Crystal & Symmetry & System & Method & Remark & Result \\
\hline
α-Al2O3 & R-3c & Hf on Al's site next to a vacancy of O, charge -3, atom: Al with 3 O at 1.93 to 2.35 Å and 1 Hf at 2.51 Å, 1.3 Å from the defect & r2SCAN & - & QTAIM atomic charge of Al in the ground state 1.52 e; Al Bader charge variation ΔQ with respect to the perfect lattice -0.99 e \\
clean (-111) face of ZrO2 in the monoclinic phase & - & Al atom (bonded to 2 C and Cl, and to O of the surface) of intact adsorbed AlMe2Cl, adsorbed at an areal density of 0.75/nm² & r2SCAN on r2SCAN+rVV10 geometries & - & Q_Bader of Al (ground state) 2.35 e; final-state Bader charge of Al, including the core-hole charge 2.50 e; adsorbate Bader electron gain in the core-hole state (overstates charge transfer) 0.22 \\
bare Al(111) & - & surface Al atom (bonded to 6 Al, and to C of the adsorbate; 0.6 Å above the adsorbate-free surface's top heavy atom; one of 2 alike) beside the adsorbed product of the step AlMe2* → AlMe* + Me* (earlier: AlMe3 monomer dissociates at its bond to Me), coverage 0.91 per nm² & r2SCAN on r2SCAN+rVV10 geometries & the product may have lower forms & Q_Bader of Al (ground state) 1.02 e; final-state Bader charge of Al, including the core-hole charge -0.19 e \\
titanium disilicide & Cmcm & substitutional aluminum impurity at the silicon site (Al_Si), lowest-energy inequivalent site & r2SCAN & - & Bader charge on Al 1.30 e; magnetic moment on the Al atom 0 Bohr magnetons; V_rel 2.3 Å³; d_min(Al-Si) 2.53 angstrom; d_min(Al-Ti) 2.71 angstrom \\